DFT results

We ran G0W0 from r²SCAN, with the vacuum from r²SCAN on the (110) surface of MgGa2SiN4 (Pmn21, No. 31) (remark: about 0.7 eV more on a face of like energy) and found that its IP (G0W0, most stable surface) is 6.67 eV and its G0W0 electron affinity of the most stable surface is 1.75 eV.
When the (11-20) surface of CdGaAsS (R3m) is calculated with band alignment in G0W0 (on r²SCAN's bands), the IP (G0W0, most stable surface) is 6.14 eV and the electron affinity from one-shot GW is 4.49 eV.
When the (010) surface of monazite-type strontium selenate is calculated with band alignment in G0W0 (on r²SCAN's bands) (remark: about 0.4 eV more on a face of like energy), the IP (G0W0, most stable surface) is 9.50 eV and the electron affinity from one-shot GW is 2.15 eV.
When the (100) surface of stibnite antimony sulfide is calculated with band alignment in G0W0 (on r²SCAN's bands), the IP (G0W0, most stable surface) is 6.19 eV and the electron affinity from one-shot GW is 4.27 eV.